Computed values

formula	symmetry	functional	formation energy per atom [eV/atom]
Ag4SiGeSeS5	Cm, no. 8	PBEsol	-0.3